Computed values

Within DFT (PBEsol), vacancy-compensated Sb-doped Hf0.5Zr0.5O2 (monoclinic, P21/c) with 12.5% Sb on cation sites and 3.12% vacancies on O sites (fully relaxed, single Hf14Zr14Sb4O62 SQS) (remark: not checked against measurements) is found to have a smallest pseudocubic lattice constant of 5.159 Å, an intermediate pseudocubic lattice parameter of 5.181 Å and a longest pseudocubic lattice parameter of 5.369 Å.

Within DFT-LDA, tetragonal (P42/nmc) HfO2 with Sc on 12.5% of the cation sites and Ta on 12.5% of the cation sites (stress-free, one quasi-random Hf24Sc4Ta4O64 cell) (remark: not checked against measurements; the tetragonal cell is distorted, and is tetragonal only on average) is found to have a smallest pseudocubic lattice constant of 5.000 Å, an intermediate pseudocubic lattice parameter of 5.000 Å and a longest pseudocubic lattice parameter of 5.119 Å.

the monoclinic (P21/c) phase of HfO2 doped with Ce at 6.25% of cation sites in a planar arrangement filling adjacent cation layers in sequence, perpendicular to the polar phase's c axis (Hf30Ce2O64 supercell, zero stress) was studied in DFT-LDA, where its smallest pseudocubic lattice constant equals 5.077 Å, its intermediate pseudocubic lattice parameter equals 5.165 Å and its longest pseudocubic lattice parameter equals 5.239 Å.

Within r2SCAN meta-GGA, Hf0.5Zr0.5O2 in the tetragonal P42/nmc phase (epitaxial constraint: polar phase (001), biaxial strain -1%, orientation of lowest energy for this phase, 1 SQS, Hf16Zr16O64) (remark: not checked against measurements) is found to have a smallest pseudocubic lattice constant of 5.000 Å, an intermediate pseudocubic lattice parameter of 5.096 Å and a longest pseudocubic lattice parameter of 5.214 Å.

Within DFT-LDA, P21/c-phase HfO2 with 12.5% of cation sites Gd, 6.25% of cation sites Ge and 3.12% of O sites vacant to compensate charge (fully relaxed, single Hf26Gd4Ge2O62 SQS) (remark: not checked against measurements; a more distorted form of the stress-free monoclinic phase is lower) is found to have a smallest pseudocubic lattice constant of 5.094 Å, an intermediate pseudocubic lattice parameter of 5.122 Å and a longest pseudocubic lattice parameter of 5.288 Å.

antipolar orthorhombic (Pbca) ZrO2 with Al on 6.25% of the cation sites, Y on 6.25% of the cation sites and compensating vacancies on 3.12% of the O sites (stress-free, one quasi-random Zr28Al2Y2O62 cell) was studied in DFT (PBEsol) (remark: not checked against measurements), where its smallest pseudocubic lattice constant equals 5.045 Å, its intermediate pseudocubic lattice parameter equals 5.074 Å and its longest pseudocubic lattice parameter equals 5.211 Å.

Within DFT (PBEsol), HfO2 (Pbcn, SG 60) with tin at 25% of cation sites (fully relaxed, single Hf24Sn8O64 SQS) (remark: not checked against measurements) is found to have a smallest pseudocubic lattice constant of 4.883 Å, an intermediate pseudocubic lattice parameter of 5.203 Å and a longest pseudocubic lattice parameter of 5.715 Å.

Within DFT-LDA, non-polar orthorhombic (Pbcn) HfO2 with Lu on 6.25% of the cation sites and Nb on 6.25% of the cation sites (stress-free, one quasi-random Hf28Lu2Nb2O64 cell) (remark: not checked against measurements) is found to have a smallest pseudocubic lattice constant of 4.887 Å, an intermediate pseudocubic lattice parameter of 5.148 Å and a longest pseudocubic lattice parameter of 5.648 Å.

Within r2SCAN meta-GGA, vacancy-compensated Sc-doped HfO2 (monoclinic, P21/c) with 6.25% Sc on cation sites and 1.56% vacancies on O sites (epitaxial constraint: polar phase (111), biaxial strain +2%, orientation of lowest energy for this phase, 1 SQS, Hf30Sc2O63) (remark: not checked against measurements) is found to have a smallest pseudocubic lattice constant of 4.952 Å, an intermediate pseudocubic lattice parameter of 5.119 Å and a longest pseudocubic lattice parameter of 5.301 Å.

antipolar orthorhombic (Pbca) HfO2 with In on 6.25% of the cation sites and compensating vacancies on 1.56% of the O sites (stress-free, one quasi-random Hf30In2O63 cell) was studied in DFT-LDA (remark: not checked against measurements), where its smallest pseudocubic lattice constant equals 4.964 Å, its intermediate pseudocubic lattice parameter equals 5.006 Å and its longest pseudocubic lattice parameter equals 5.184 Å.

Within r2SCAN meta-GGA, tetragonal (P42/nmc) HfO2 with Cd on 6.25% of the cation sites and compensating vacancies on 3.12% of the O sites (stress-free, one quasi-random Hf30Cd2O62 cell) (remark: not checked against measurements; the tetragonal cell is distorted, and is tetragonal only on average) is found to have a smallest pseudocubic lattice constant of 5.100 Å, an intermediate pseudocubic lattice parameter of 5.101 Å and a longest pseudocubic lattice parameter of 5.145 Å.

Within DFT (PBEsol), antipolar orthorhombic (Pbca) Hf0.5Zr0.5O2 with Fe on 18.8% of the cation sites and compensating vacancies on 4.69% of the O sites (stress-free, one quasi-random Hf13Zr13Fe6O61 cell) (remark: not checked against measurements) is found to have a smallest pseudocubic lattice constant of 4.989 Å, an intermediate pseudocubic lattice parameter of 5.047 Å and a longest pseudocubic lattice parameter of 5.196 Å.